crystal	system	theory	remark	decadic logarithm of the uptake rate ratio r(Ru(0001))/r(HfO₂) at 150 °C	decadic logarithm of the uptake rate ratio r(Ru(0001))/r(HfO₂) at 250 °C	decadic logarithm of the uptake rate ratio r(Ru(0001))/r(HfO₂) at 350 °C
bare Ru(0001) surface relative to amorphous HfO₂ with 6.7 OH nm⁻²	initial uptake of methoxo(methyl)bis(methylcyclopentadienyl)hafnium with no inhibitor, partial pressure of the precursor: 10 Pa	transition-state theory on rev-vdW-DF2//r²SCAN+rVV10 (no better than guessing on published processes)	this method missed its lab check on sticking probabilities; first steps on ideal surfaces, not a film's selectivity; one patch of a glass that a learned potential made; this approach missed its lab check on selectivity; uptake on HfO2 may be too low; uptake on Ru(0001) may be too high	3.9	4.4	4.9